First-principles data

BaCa2PbCl8 (P2/m) by r²SCAN+rVV10 -> absolute value of the nuclear quadrupole coupling constant of calcium 1.63 MHz, highest-frequency Ca NQR line 0.350 MHz, Vzz at the Pb nucleus 7.07 ×10²¹ V/m², ηQ(Pb) 0.12
LaNi₂GaSi (#129) by r²SCAN -> absolute value of the nuclear quadrupole coupling constant of gallium 14.4 MHz, highest-frequency Ga NQR line 7.21 MHz, Vzz at the Si nucleus -0.08 ×10²¹ V/m², ηQ(Si) 0.00
K₂Mg(CO₃)₂ (#166) by r²SCAN -> absolute value of the nuclear quadrupole coupling constant of magnesium 2.66 MHz, highest-frequency Mg NQR line 0.797 MHz, Vzz at the C nucleus 3.06 ×10²¹ V/m², ηQ(C) 0.00, Vzz at the O nucleus -13.2 ×10²¹ V/m², ηQ(O) 0.96
Ho₂SbO₂ (#139) by r²SCAN -> absolute value of the nuclear quadrupole coupling constant of oxygen 0.754 MHz, highest-frequency O NQR line 0.226 MHz
BaMg₂Ga₄Al (#166) by r²SCAN -> absolute value of the nuclear quadrupole coupling constant of magnesium 1.72 MHz, highest-frequency Mg NQR line 0.516 MHz, Vzz at the Al nucleus -2.67 ×10²¹ V/m², ηQ(Al) 0.00, absolute value of the nuclear quadrupole coupling constant of aluminum 9.46 MHz, highest-frequency Al NQR line 2.84 MHz
LaScZn₃ (#63) by r²SCAN -> absolute value of the nuclear quadrupole coupling constant of scandium 6.45 MHz, highest-frequency Sc NQR line 1.36 MHz
Fe₆AlGe (#123) by r²SCAN -> absolute value of the nuclear quadrupole coupling constant of germanium 2.98 MHz, highest-frequency Ge NQR line 0.497 MHz
CsK₂RhO₄ (#121) by r²SCAN -> absolute value of the nuclear quadrupole coupling constant of oxygen 8.90 MHz, highest-frequency O NQR line 2.66 MHz
CsCuTe₃ (#15) by r²SCAN+rVV10 -> absolute value of the nuclear quadrupole coupling constant of copper 30.8 MHz, highest-frequency Cu NQR line 15.9 MHz
CaNiGeN (#129) by r²SCAN -> absolute value of the nuclear quadrupole coupling constant of nickel 0.831 MHz, highest-frequency Ni NQR line 0.416 MHz, Vzz at the Ge nucleus -12.5 ×10²¹ V/m², ηQ(Ge) 0.00, absolute value of the nuclear quadrupole coupling constant of germanium 59.4 MHz, highest-frequency Ge NQR line 9.89 MHz
BaCaGa (C2/m) by r²SCAN -> absolute value of the nuclear quadrupole coupling constant of calcium 1.33 MHz, highest-frequency Ca NQR line 0.284 MHz, Vzz at the Ga nucleus 2.14 ×10²¹ V/m², ηQ(Ga) 0.39, absolute value of the nuclear quadrupole coupling constant of gallium 8.83 MHz, highest-frequency Ga NQR line 4.52 MHz
ZrV₂Fe₉ (#166) by r²SCAN -> absolute value of the nuclear quadrupole coupling constant of vanadium 1.38 MHz, highest-frequency V NQR line 0.296 MHz